Calculated properties

Crystal; Symmetry; Theory; Result
ThTeS; Pnma; r2SCAN+rVV10; magnetization M 0.00 μB/atom
Ti2O3F2; Cm; vdW-DF3-opt2; formation energy from the elements -3.27 eV per atom
B2S3; P21/c; an independent-particle absorption spectrum (r2SCAN+rVV10, shifted to HSE06's gap); "589 nm birefringence 0.737; index of refraction at 589 nm 2.31; calculated absorption onset offset E_onset − Eg 0.68 eV"
ThRhH6; R-3m; r2SCAN meta-GGA; "volumetric mass density 8.16 g/cm^3; formation energy ΔEcp relative to the most competing phases -30 meV atom⁻¹; energy of cohesion 3.59 eV per atom; total density of states (TDOS) at EF 0.25 per eV per atom"
BaIrPtAs2; I-4m2; r2SCAN meta-GGA; "volumetric mass density 10.31 g/cm^3; formation energy ΔEcp relative to the most competing phases 157 meV atom⁻¹; energy of cohesion 4.82 eV per atom; total density of states (TDOS) at EF 0.67 per eV per atom"
Li2PbBi; Fm-3m; r2SCAN meta-GGA; "spectral width of the transparent region above the lowest plasmon frequency 0.00 eV; bandwidth of hyperbolic dispersion 0.00 eV; C* (CIE L*C*h) 1; perceptual lightness L* 95; color coordinate a* -1; color coordinate b* 1"
ZrBr4; I4/mmm; r2SCAN+rVV10; "frequency of the lowest-lying optical mode -53 cm^-1; highest zone-centre phonon wavenumber with the longitudinal-optical (LO) correction 320 cm^-1"
MgBeAs4; F222; HSE06 hybrid DFT; calculated band gap 1.44 eV